We ran DFT-LDA on magnesium orthogermanate in Fd-3m, cubic and found that its calculated widest DOS gap near the Fermi level EF is 3.362 eV and its calculated HOMO-LUMO energy gap ΔEHL is 3.362 eV. As measured, Mg2GeO4 (spinel, Fd-3m) has an optical gap of 5.1 eV (film, spectroscopic ellipsometry). When magnesium incorporated on the lanthanum sublattice in LaNi2O4 in C2/c, monoclinic (1 in 4) is calculated with HISS, the calculated widest DOS gap near the Fermi level EF is 0.853 eV, the calculated HOMO-LUMO energy gap ΔEHL is 0.853 eV, the M_tot per cell is 5 μ_B and the largest local spin magnetic moment μ_spin is 0.872 μ_B. When Ge substituting for O (site 1 of 3) in Ta2O5 in Pmmn (5% Ge) is calculated with DSH (remark: doubtful), the calculated widest DOS gap near the Fermi level EF is 1.866 eV. In the lab, undoped Ta2O5 (phase not stated) shows a band gap of 4.0 eV. We ran HSE on a neutral O vacancy (site 4 of 8) in Cd3Ga2HfO8 in Cm (28-atom cell) and found that its calculated widest DOS gap near the Fermi level EF is 2.481 eV and its calculated HOMO-LUMO energy gap ΔEHL is 2.481 eV. We ran optB88-vdW on tellurium incorporated on the sulfur sublattice (site 5 of 5) in Mg2Pb5S5Se2 in Cm, monoclinic (1 in 15) and found that its calculated widest DOS gap near the Fermi level EF is 0.422 eV and its calculated HOMO-LUMO energy gap ΔEHL is 0.422 eV. We ran HSE on tetragonal tungstia in P4/nmm, tetragonal and found that its calculated widest DOS gap near the Fermi level EF is 1.714 eV and its calculated HOMO-LUMO energy gap ΔEHL is 1.714 eV. In the lab, WO3 (P21/c) shows a band gap of 2.6 eV (bulk). When Rb2AsP2 in Fmmm, orthorhombic is calculated with PBE0, the calculated widest DOS gap near the Fermi level EF is 1.873 eV and the calculated HOMO-LUMO energy gap ΔEHL is 1.873 eV. When silicon incorporated on the phosphorus sublattice in CsNaCuP in P2_1/m, monoclinic (1 in 8) is calculated with r2SCANh (remark: doubtful), the calculated widest DOS gap near the Fermi level EF is 0.775 eV.